Within DFT (r2SCAN), ZnYGe(101̄4) in P6₃/mmc is found to have a vacuum work function of 3.95 eV. Within DFT (r2SCAN), Hg₅I₂ in C2/m is found to have a density ρ of 8.93 g/cm^3, a decomposition energy ΔE_d (compound minus competing phases) of 9 meV per atom and an energy of cohesion of 0.85 eV atom⁻¹. Ti_Mo in MoY₆O₁₂ in R3̄ was studied in the study of a defect (r2SCAN, against HSE06's band edges), where its defect formation energy at mid-gap under the most favorable growth conditions equals 1.53 eV and its defect formation energy E_f (most stable site, E_F at mid-gap, growth conditions favoring the defect) equals 1.53 eV. Within DFT (r2SCAN), Pt₂FeTa in I4/mmm is found to have a highest magnetic moment on any atom of 2.90 μ_B, a saturation magnetization of 0.51 T, a magnitude of the spin polarization at the Fermi level of 43 % and an energetic preference for ferromagnetism over the lowest-lying alternative ordering of 132 meV per magnetic atom. half-Heusler NiScSb was studied in r2SCAN+rVV10, where its E_f equals -0.99 eV atom⁻¹. Within DFT (r2SCAN), Sn₇Ag₂₄Pt in Imm2 is found to have a magnetization M of 0.00 μ_B/atom. AgS₂ in P2₁/c was studied in r2SCAN+rVV10, where its density ρ equals 4.31 g/cm^3, its decomposition energy ΔE_d (compound minus competing phases) equals 146 meV per atom and its energy of cohesion equals 3.05 eV atom⁻¹. Within DFT (r2SCAN), the (301) surface of AgZnGaTe3 in C2221 is found to have a specific surface energy of 0.33 J/m^2. Within r2SCAN, against HSE06's band edges, Ti_Cu in Sn₃Zn₃Cu₆Se₄S₈ in Cm is found to have an energy separation between the deepest defect level and the nearest band edge of 0.43 eV, a defect luminescence band maximum of 0.32 eV and a classical barrier for nonradiative carrier capture of 0.15 eV. Nb₁₆InBi₁₅O₆₄ in P1 was studied in hybrid DFT (HSE06), where its calculated electronic band gap equals 3.79 eV. HgHo₂O₄ in C2/m was studied in DFT (r2SCAN) (remark: 4f levels left out), where its calculated electronic band gap equals 2.71 eV. Within DFT (r2SCAN), Mn₁₂Th₂P₇ in P6̄ is found to have a shear modulus of elasticity of 77 GPa and an E of 182 GPa.